Simulation summary

B2 NiAl, point defect Ag_Ni
functional: DFT (PBEsol)
remark: not checked against measurements
ΔE_f at a hydrostatic volume change ΔV/V_0 = -1.5%: 132 meV
ΔE_f at a hydrostatic volume change ΔV/V_0 = +1.5%: -127 meV
strain-induced change in formation energy, (001) biaxial strain of -2%: 127 meV
strain-induced change in formation energy, (001) biaxial strain of +2%: -114 meV
ΔE^f (σ ∥ [100], ε = -1%): 18 meV
ΔE^f (σ ∥ [100], ε = +1%): -18 meV

stack of α-In2Se3-type In2S3 (fourfold side down), α-In2Se3-type In2S3 (fourfold side down) and α-In2Se3-type In2S3 (fourfold side up) (bottom to top) in AbBcA BaAcB AcBbA stacking, bottom-up stacking notation, uppercase anions
functional: optB86b-vdW
remark: not checked against measurements; rough, as the gap is nearly or fully closed
atom-averaged electrostatic potential of layer 2 minus that of layer 1 (counting from the bottom): -1139.4 mV
atom-averaged electrostatic potential of layer 3 minus that of layer 2 (counting from the bottom): 83.1 mV